DFT results

When Ba2Sn2Bi in P4/mbm is calculated with r2SCAN+rVV10, the total magnetic moment per atom is 0.00 μB per atom. When Co3Nb2Ge in P6_3/mmc is calculated with r2SCAN, the total magnetic moment per atom is 1.06 μB per atom.